Computed values

1. free-standing (001) slab of monoclinic (P21/c) ZrO2 with 6 cation layers, 2×1 cell, bare, doped with 2 Y for Zr and 1 O vacancy per 54 Å² cell, dopants in the middle layers: r²SCAN+rVV10 (remark: not checked against measurements; the doped film is only metastable) solution energy (taking up bixbyite Y2O3 and giving off monoclinic ZrO2) 0.470 eV per Y, magnitude of the change on doping in the vacuum-level step 0.06 eV
2. a free-standing (0001) film of 7 cation layers cut from wurtzite (P63mc) AlN, 2×2 cell, with 3 × (OH⁻ added on the positive face and H⁺ added on the negative face), doped with 1 Y for Al per 33 Å² cell, dopants in the middle layers: LDA on r²SCAN+rVV10 geometries (remark: not checked against measurements) solution energy (taking up rock-salt YN and giving off wurtzite AlN) 2.358 eV per Y